Simulation summary

According to r2SCAN+rVV10, the reaction Hf(NMe2)4 → C8H23HfN4* + H* (by C-H scission; Hf(NMe2)4 = tetrakis(dimethylamido)hafnium) at a full inhibitor layer of ethanethiol (bound by EtSH → C2H5S* + ½ H2; 6.3 per nm²), less one molecule per cell, on Ru (0001), bare (1.57 nm² surface unit cell) has a Bader charge of the reacting Ru atom at the transition state of 0.05 e, a Bader charge of the reacting C atom at the transition state of 0.42 e and a Bader charge of the reacting H atom at the transition state of -0.17 e.